Calculated properties

As measured, Mo2C (Pbcn) has a formation enthalpy of -52.3 kJ/mol, or -0.181 eV/atom (orthorhombic, 298 K). When Mo2C (space group Pbcn) is calculated with revPBE, the formation energy is -0.12 eV per atom.

We ran r²SCAN0 on orthorhombic Ba3Er2P4S16 (space group Pbcn, No. 60) and found that its formation energy is -1.46 eV per atom.